Within r2SCAN+rVV10, Reuss's bound at 300 K, Na5Nd3Bi2O10 [P-1] is found to have a r2SCAN Reuss-averaged bulk modulus at 300 K of 54.0 GPa.